crystal & symmetry & system & functional & remark & calculated band gap [eV] \\
\hline
Ga3Al5N7P & P3m1 & - & BEEF-vdW & - & 0.0 \\
SnPt2S3Se3 & P3m1, #156 & - & GW (G0W0 from PBEsol) & - & 1.0 \\
Pb2Zn4SSe5 & Cm, #8 & - & DFT (r2SCAN) & - & 1.4 \\
Ca8Pt & Fm-3m, #225 & on the lattice of Ca8Co & TPSS & - & 0.0 \\
BaB2O3F2 & P31m, #157 & - & hybrid DFT (HSE06) & - & 9.2 \\
GdOH & R-3m, #166 & on the lattice of AcOH & hybrid DFT (HSE06) & - & 3.9 \\
Mo3Ir2 & P4/mmm, #123 & - & LAK & - & 0.0 \\
KYHfTiO6 & F-43m & at 4 GPa & PBE0 & - & 4.6 \\
SrZn4Ge3 & P4/mmm, #123 & - & HSE12s+SOC & - & 0.0 \\
MnNb2Se6 & C2/m, #12 & - & HISS & not the ground state & 0.0 \\
Lu6Se5 & C2/m & +1.6% biaxial strain in the (001) plane, other dimensions held & r2SCAN+D3(BJ)-ATM & - & 0.0 \\
Ag2B2S2TeSe & C2, #5 & - & hybrid DFT (HSE06) & - & 2.0 \\
SrPdS & I41md & - & hybrid DFT (HSE06) & - & 0.9 \\
C10H8ClN3 & P-1, #2 & - & HSE06+D3(BJ) & - & 3.6 \\
Al5P4Sb & R3m, #160 & -0.75% uniaxial strain along [0001] & HSE03 & - & 0.4 \\
Ru5Co2Ni5 & C2/m, #12 & on the lattice of Fe5Co2Ni5 & hybrid DFT (HSE06) & - & 0.0 \\